Computed values

r²SCAN0 predicts that rocksalt lithium bromide has a ν<sub>TO</sub>(Γ) of 158 cm-1. When it is measured, the zone-centre TO phonon is 170.9 cm⁻¹ (300 K).
PET-OMAD, harmonic, on a structure that the potential relaxed and DFT didn't predicts that diamond cubic elemental tin has a ν<sub>TO</sub>(Γ) of 183 cm-1 and a wavenumber of the LO mode at the zone centre of 183 cm-1. When it is measured, the zone-centre TO phonon is 6 THz (α (diamond type)) and the zone-centre LO phonon is 6 THz (α (diamond type)).
r²SCAN+D3 gives rock-salt TiN (Fm-3m) a ν<sub>TO</sub>(Γ) of 537 cm-1.
DFT (PBEsol) gives rocksalt europium(II) telluride a ν<sub>TO</sub>(Γ) of 123 cm-1. Experiment gives it a zone-centre TO phonon of 111.7 cm⁻¹ (2 K, IR measurements).
r²SCAN+D4 predicts that orthorhombic perovskite NGO (remark: the highest polar mode's) has a ν<sub>TO</sub>(Γ) of 606 cm-1.
SCAN predicts that rocksalt strontia has a ν<sub>TO</sub>(Γ) of 235 cm-1. As measured, it has a zone-centre TO phonon of 229 cm⁻¹.
r²SCAN+D4 predicts that 2H-SnS2 (P-3m1) (remark: the highest polar mode's) has a ν<sub>TO</sub>(Γ) of 345 cm-1.
RPBE gives rocksalt sodium bromide a ν<sub>TO</sub>(Γ) of 104 cm-1. Experiment gives it a zone-centre TO phonon of 134 cm⁻¹ (infrared reflectivity oscillator fit).
r²SCAN+D3 predicts that scheelite-type barium tungsten oxide (remark: the highest polar mode's) has a ν<sub>TO</sub>(Γ) of 814 cm-1.
MS2 predicts that rocksalt calcia has a ν<sub>TO</sub>(Γ) of 277 cm-1. Measurements on it find a zone-centre TO phonon of 286 cm⁻¹ (cubic, infrared reflectance).